Compound; Space group; Theory; Formation enthalpy [eV atom⁻¹]
monoclinic KBaVSe4; P21/m; GGA-PBE; -1.2
monoclinic TaNb2Os4Ir; Pm; r2SCAN meta-GGA; -0.3